{"compound": "a free-standing (100) film of 5 cation layers cut from monoclinic (P21/c) HfO2", "system": "bare", "method": "r2SCAN+rVV10", "remark": "not checked against measurements", "surface energy γ (mean of both faces) [J m⁻²]": 2.43, "total energy relative to the bulk m-phase (P21/c) [meV per cation]": 824.1, "absolute vacuum-level difference between the two surfaces [eV]": 0.25}
{"compound": "a free-standing (110) film of 8 cation layers cut from polar orthorhombic (Pca21) ZrO2", "system": "polar axis c, with 1 H2O taken up on each face per 37 Å² cell", "method": "PBEsol on r2SCAN+rVV10 geometries", "remark": "the same calculation in r2SCAN+rVV10 missed its lab check", "surface energy γ (mean of both faces, relative to the crystal and free H2O at 0 K) [J m⁻²]": 0.70, "mean H2O uptake energy per molecule, relative to the adsorbate-free film (negative if downhill) [eV]": -1.923}
{"compound": "substrate-free Hf0.5Zr0.5O2 film 6 cation layers thick, cut parallel to the (110) plane of the tetragonal P42/nmc crystal", "system": "indexed on a 3.6 × 3.6 × 5.2 Å cell, Hf and Zr in alternate planes, 1×2 cell, bare, held to its symmetry", "method": "one-shot HSE06 on r2SCAN+rVV10 orbitals and geometries", "remark": "not checked against measurements; keeps its phase only while its symmetry is held", "surface energy γ (mean of both faces) [J m⁻²]": 1.69, "total energy relative to the bulk m-phase (P21/c) [meV per cation]": 587.6}